Simulation summary

crystal	symmetry	theory	bulk elastic modulus [GPa]
potassium manganese phosphide KMn2P2	I4/mmm, no. 139	r2SCAN meta-GGA	31
Li2GeO3	C2/m, no. 12	r2SCAN meta-GGA	127
intermetallic La3Mg	Pm-3m, no. 221	r2SCAN meta-GGA	30
YbPdCu4	F-43m	r2SCAN meta-GGA	125
radium praseodymium tungsten oxide Ra9Pr4W11O48	P1, no. 1	r2SCAN meta-GGA	68
NiBeB	Cmcm	DFT (PBE)	193
LaIr3	R-3m	DFT (PBE)	185
Ag2HgSiTe4	Pmn2_1, no. 31	r2SCAN+rVV10	46
Ge3O4F4	Pm, no. 6	r2SCAN+rVV10	49
intermetallic RuPd2Be3	P4/mmm, no. 123	r2SCAN meta-GGA	197
Sc2Zr2NS3	R3m, no. 160	r2SCAN meta-GGA	143
calcium mercury chloride CaHg2Cl6	Pnnm, no. 58	r2SCAN+rVV10	33